Cs4PtH6 [Im-3m] was studied in r2SCAN+rVV10, where its Fermi-level DOS projected onto Pt 5d orbitals (per eV per Pt atom) equals 0.16 and its Fermi-level DOS projected onto H 1s orbitals (per eV per H atom) equals 0.088.

NaRh(CO3)2 [No. 148] was studied in DFT-r2SCAN, where its B/G equals 1.79, its longitudinal speed of sound equals 5.85 km s⁻¹, its transverse sound velocity equals 3.31 km s⁻¹, its average speed of sound equals 3.68 km s⁻¹, its Debye temperature equals 503 K and its minimum lattice thermal conductivity κ_min equals 1.5 W m-1 K-1.

Within DFT-r2SCAN, Sc6Mg5Zn [No. 65] is found to have a distance between the nearest scandium and zinc atoms of 2.95 Å and a distance between the nearest scandium and magnesium atoms of 3.03 Å.

Within DFT-r2SCAN, LaMg3Pd [No. 11] is found to have a La-site Vzz of 4.51 ×10²¹ V/m², a La quadrupolar asymmetry parameter ηQ of 0.93, a modulus of the lanthanum nuclear quadrupole coupling e²Qq/h of 22.5 MHz, a highest zero-field quadrupole resonance frequency of the La nuclei of 4.36 MHz, a Pd-site Vzz of 10.6 ×10²¹ V/m² and a Pd quadrupolar asymmetry parameter ηQ of 0.53.

Sr2Pt7AlAs3 [I-4m2] was studied in DFT-r2SCAN, where its CIELAB lightness equals 77, its CIELAB a* equals 0.00, its b* equals 6 and its C* equals 6.

Within DFT-r2SCAN, Rb3H3P2O8 [No. 12] is found to have an energy separation between the two highest valence bands of 0.00 eV.

Li2AuTl [No. 216] was studied in DFT-r2SCAN, where its density of states at the Fermi level equals 0.30 per eV per atom.

Within DFT-r2SCAN, SrPdZnGa [R3m] is found to have a visible light transmission (VLT) through a 10 nm film of 48 %, a spectral width of the hyperbolic regime of 0.12 eV and an average interband ε₂ between 800 and 2500 nm of 31.

Ba3SiI2 [No. 70] was studied in r2SCAN+rVV10, where its B/G equals 1.79, its longitudinal speed of sound equals 2.97 km s⁻¹, its transverse sound velocity equals 1.68 km s⁻¹, its average speed of sound equals 1.87 km s⁻¹, its Debye temperature equals 159 K and its minimum lattice thermal conductivity κ_min equals 0.29 W m-1 K-1.

SrF3 [No. 63] was studied in DFT-r2SCAN, where its distance between nearest fluorine atoms equals 1.99 Å and its distance between the nearest strontium and fluorine atoms equals 2.40 Å.

Within DFT-r2SCAN, Zr2ZnSi2 [C2/m] is found to have an imaginary part of the interband dielectric function at 0.5 eV of 67, an imaginary part of the interband dielectric function at 0.75 eV of 47, an imaginary part of the interband dielectric function at 1 eV of 36, an imaginary part of the interband dielectric function at 1.25 eV of 30, an imaginary part of the interband dielectric function at 1.5 eV of 24 and an imaginary part of the interband dielectric function at 2 eV of 20.

Within r2SCAN + spin-orbit coupling, Ga2Te2ICl [No. 8] is found to have a r2SCAN+SOC band gap of 0.86 eV.